Simulation summary

Task: estimate the DFT-PBEsol result for interstitial C at the asymmetric 64° grain boundary (8 -9 1 12)/(3 2 -5 -18) in hcp Ru (site ranked 21 of 106 from the most stable by a learned potential, 0.8 solute atoms per nm²) (remark: not checked against measurements).
Answer: impurity segregation energy from the most stable site in the ruthenium bulk (negative if the impurity is bound) -1.00 eV